First-principles data

PET-OMAD-S (machine-learned potential) run on Be2Hf2AlSb (P-6m2) finished: compression modulus = 112 GPa
GGA-PBE run on tetragonal BaCaLuAsO6 (P4_2/mmc, tetragonal), +2% biaxial strain in the (001) plane finished: lattice constant a = 5.824 angstrom, cell length c = 7.961 angstrom, volumetric mass density = 6.434 g/cc, mean NN distance = 2.104 angstrom, shortest bond length from As to its first coordination sphere = 1.844 angstrom, longest center-to-vertex distance in the As coordination polyhedron = 1.909 angstrom